First-principles data

Formula & Space group & Theory & Result \\
\hline
TiFe4P2 & P42/mnm & r2SCAN & formation energy -0.48 eV/atom \\
AuPd₂V & Cmcm & r2SCAN & quadrupole coupling size (Pd) 62.1 MHz; highest NQR line (Pd) 17.8 MHz \\